First-principles data

Task: estimate the r2SCAN+SOC result for Se substituting for S in PtPS [P213] (1 in 16) (remark: doubtful: it includes the strain energy of another functional's geometry).
Answer: substitution energy 0.3 eV

Q: What does MACE-MPA-0 (machine-learned potential) give for a manganese substitutional on vanadium (Mn_V) (site 3 of 3) in VWN2 [P3m1, trigonal] (1 in 12)?
A: The substitution energy is 1.3 eV.

Task: estimate the AM05 result for In substituting for Al in BiRu2AlO6 [R3] (1 in 4) (remark: doubtful: it includes the strain energy of another functional's geometry).
Answer: substitution energy 3.6 eV

Q: What does hybrid DFT (HSE06) give for a sulfur substitutional on oxygen (S_O) in BaLaO [P4/nmm, tetragonal] (1 in 8)?
A: The substitution energy is 3.6 eV.

Q: What does DFT (LDA) give for a lead substitutional on silicon (Pb_Si) (3-fold site) in Sc3Cu4Si4 [C2/m, monoclinic] (1 in 12) (remark: doubtful: it includes the strain energy of another functional's geometry)?
A: The substitution energy is 1.5 eV.

Q: What does rev-vdW-DF2 give for a selenium substitutional on tellurium (Se_Te) (site 1 of 2) in Pb5S2Te3 [C2/m, monoclinic] (1 in 9)?
A: The substitution energy is -0.3 eV.

Task: estimate the hybrid DFT (HSE06) result for a cadmium substitutional on zirconium (Cd_Zr) in orthorhombic calcium zirconium trioxide [Pnma, orthorhombic] (1 in 8).
Answer: substitution energy 12.0 eV

Task: estimate the hybrid DFT (HSE06) result for C substituting for N (next to 4 Ga) in Ga4AlN5 [Imm2] (1 in 25) (remark: doubtful: it includes the strain energy of another functional's geometry).
Answer: substitution energy 4.3 eV